Simulation summary

Q: What does AM05 give for the (11-20) face of GaBN2 (P3m1, No. 156) (5.7 Å thick layer) (remark: doubtful: it includes the strain energy of another functional's geometry)?
A: The surface formation energy is 0.52 J m-2.

Task: estimate the MACE-MPA-0 (machine-learned potential) result for the (010) face of SrSnS2 (P21/m, No. 11) (8.3 Å thick layer).
Answer: surface formation energy 0.40 J m-2

Q: What does PET-OMat-S (machine-learned potential) give for the (100) face of CeOBiS2 (P4/nmm, No. 129) (8.0 Å thick layer)?
A: The surface formation energy is 0.43 J m-2.

Q: What does HISS give for the (100) surface of ZrGa2Al (I-4m2) (7.7 Å film) (remark: doubtful: it includes the strain energy of another functional's geometry)?
A: The surface formation energy is 1.75 J m-2.

Task: estimate the GGA-PBEsol result for the (100) face of Ag2Te2Se (C2/m, No. 12) (10.4 Å thick layer).
Answer: surface formation energy 0.43 J m-2

Task: estimate the PET-OMAD-S (machine-learned potential) result for the (010) face of Ti2VN3 (P21/m, No. 11) (5.9 Å thick layer).
Answer: surface formation energy 2.78 J m-2

Q: What does r²SCAN give for the (100) face of V2GeO6 (C2/m, No. 12) (6.9 Å thick layer)?
A: The surface formation energy is 0.67 J m-2.

Q: What does GGA-PBEsol give for the (110) face of TlCuHfS3 (Cmcm, No. 63) (3.5 Å thick layer)?
A: The surface formation energy is 0.89 J m-2.